crystal  space group  case  method  energy of oxygen adsorption with the Heyd–Scuseria–Ernzerhof (HSE06) functional [eV]  energy of sulfur adsorption with the Heyd–Scuseria–Ernzerhof (HSE06) functional [eV]  difference in adsorption energies (O minus S) at the HSE06 level [eV]
AlZnAsSe(11-20) surface  R3m, No. 160  slab: large  the study of adsorption in HSE06 (starting from r2SCAN's structures)  0.17  0.00  0.176